1. C12H22CaO14 (C2), electron transport: HSE06 + SOC 900 K Seebeck coefficient when doped to 1e+18 carriers per cubic centimeter -751 μV/K, 900 K Seebeck coefficient when doped to 1e+19 carriers per cubic centimeter -553 μV/K, 900 K Seebeck coefficient when doped to 1e+20 carriers per cubic centimeter -354 μV/K, 900 K Seebeck coefficient when doped to 1e+21 carriers per cubic centimeter -153 μV/K
2. PdFeF6 (R-3): HSE06 electronic dielectric constant 3.23, optical refractive index 1.80, optical anisotropy Δn 0.065, reflectivity below the band gap 0.081, electronic contribution to the polarizability 10.3 Å³ per formula unit
3. LiRbSO4 (P21/c), valence-band holes: HSE06 + SOC (remark: The holes are so heavy that they may hop rather than move in bands, which the calculation assumes) 600 K Seebeck coefficient when doped to 1e+18 carriers per cubic centimeter 830 μV/K, 600 K Seebeck coefficient when doped to 1e+19 carriers per cubic centimeter 631 μV/K, 600 K Seebeck coefficient when doped to 1e+20 carriers per cubic centimeter 433 μV/K, 600 K Seebeck coefficient when doped to 1e+21 carriers per cubic centimeter 236 μV/K
4. Ag3AsS4 (P-43n), valence-band holes: r²SCAN + SOC (remark: The undoped crystal's own electrons and holes change the coefficient by 10 μV/K or more up to 10¹⁸ per cm³ at 600 K and up to 10¹⁹ at 900 K, and the second set's often at heavier doping and lower temperature too. Those values, of which some even have their sign reversed, hang on the gap, and on giving electrons and holes the same relaxation time. r2SCAN usually makes a gap too narrow. HSE06 gives these bands a gap of 1.38 eV) 300 K Seebeck coefficient when doped to 1e+18 carriers per cubic centimeter 659 μV/K, 300 K Seebeck coefficient when doped to 1e+19 carriers per cubic centimeter 461 μV/K, 300 K Seebeck coefficient when doped to 1e+20 carriers per cubic centimeter 267 μV/K, 300 K Seebeck coefficient when doped to 1e+21 carriers per cubic centimeter 100 μV/K